gas-phase dissociative electron attachment e⁻ + WCp(CO)(NO) → W(CO)(NO) + Cp⁻ by r2SCAN-D4//ωB97X-D3(BJ) (remark: not checked against measurements; the double hybrid and the other functionals disagree; a ground state's spin is unsure) => thermochemical threshold energy at 0 K 3.16 eV